{"formula": "the reaction Hf(N(CH3)2)2N* → Hf(N(CH3)2)2* + N* on Hf/N-terminated HfN(100)", "xc": "RPBE//rev-vdW-DF2", "remark": "the program warned about an electronic state", "ETS − EIS, with the adsorbed reactant as initial state [eV]": 3.15}
{"formula": "the reaction CH3CH2CHC* → CH3CHCHC* + H* on N/Ti-terminated TiN(100)", "xc": "rev-vdW-DF2", "remark": "this method missed its lab check", "ETS − EIS, with the adsorbed reactant as initial state [eV]": 1.19}
{"formula": "Ru(CH3)(CO)* → Ru(CH3)* + CO* on Ru(0001)", "xc": "r2SCAN+rVV10//rev-vdW-DF2", "remark": "the same calculation in rev-vdW-DF2 missed its lab check", "ETS − EIS, with the adsorbed reactant as initial state [eV]": 0.30}
{"formula": "surface reaction SiHF3* → SiHF2* + F* on the Si-terminated MnP-type RhSi(011) surface (axes b < a < c)", "xc": "optB88-vdW//rev-vdW-DF2", "remark": "the same calculation in rev-vdW-DF2 missed its lab check; only an estimate, as no saddle converged", "ETS − EIS, with the adsorbed reactant as initial state [eV]": 0.07, "transition-state level on the energy profile, with the gas-phase reactant as zero [eV]": -0.25}
{"formula": "the reaction CH* → C* + H* on Al/Sc-terminated Al3Sc(111) precovered with 14.6 N per nm²", "case": "1.16 nm² cell", "xc": "rev-vdW-DF2", "remark": "this method missed its lab check on clean surfaces' barriers; the surface itself rearranges; the layer rearranges into a lower form than its reference; the layer has a lower arrangement that the search missed; the barrier may be too high, as the path starts above the reactants' lowest state; counts from the reactant's rearranged layer; may include a further rebuilding of the surface", "ETS − EIS, with the adsorbed reactant as initial state [eV]": 1.86}
{"formula": "the reaction CH2OH* → CHOH* + H* on Al-terminated RuAl(100)", "xc": "RPBE//rev-vdW-DF2", "ETS − EIS, with the adsorbed reactant as initial state [eV]": 2.07}
{"formula": "dissociation of adsorbed cyclo[CH2CH2CH2CH2CH2] into cyclo[CH2CH2CH2CH2CH]* and H* on Mo(110)", "xc": "r2SCAN+rVV10//rev-vdW-DF2", "remark": "the same calculation in rev-vdW-DF2 missed its lab check", "ETS − EIS, with the adsorbed reactant as initial state [eV]": 0.56, "transition-state level on the energy profile, with the gas-phase reactant as zero [eV]": -0.10}
{"formula": "reaction Al(C2H5)2(hfac)* → Al(C2H5)(hfac)* + C2H5* on Al-terminated θ-CuAl2(001)", "case": "hfac: hexafluoroacetylacetonate", "xc": "RPBE//rev-vdW-DF2", "remark": "the barrier may be too low, as DFT didn't follow the whole path", "ETS − EIS, with the adsorbed reactant as initial state [eV]": 0.56, "transition-state level on the energy profile, with the gas-phase reactant as zero [eV]": 0.02}
{"formula": "the reaction SiBr3I* → SiBr2I* + Br* on Si-terminated tetragonal MoSi2(112)", "xc": "optB88-vdW//rev-vdW-DF2", "remark": "the same calculation in rev-vdW-DF2 missed its lab check; an adsorbate has partly split", "ETS − EIS, with the adsorbed reactant as initial state [eV]": 0.10}
{"formula": "elementary step H2O* → OH* + H* at the Al/Co-terminated (110) surface of CoAl", "xc": "rev-vdW-DF2", "remark": "this method missed its lab check", "ETS − EIS, with the adsorbed reactant as initial state [eV]": 0.48, "transition-state level on the energy profile, with the gas-phase reactant as zero [eV]": 0.03}
{"formula": "the reaction SiHF2* → SiF2* + H* on Si-terminated NbSi2(10-12)", "xc": "r2SCAN+rVV10//rev-vdW-DF2", "remark": "the same calculation in rev-vdW-DF2 missed its lab check", "ETS − EIS, with the adsorbed reactant as initial state [eV]": 0.25}
{"formula": "surface reaction HF(ads) → F(ads) + H(ads) on Si-terminated C49-phase TiSi2(021) (a < c < b setting)", "xc": "rev-vdW-DF2", "remark": "this method missed its lab check", "ETS − EIS, with the adsorbed reactant as initial state [eV]": 0.04, "transition-state level on the energy profile, with the gas-phase reactant as zero [eV]": -0.21}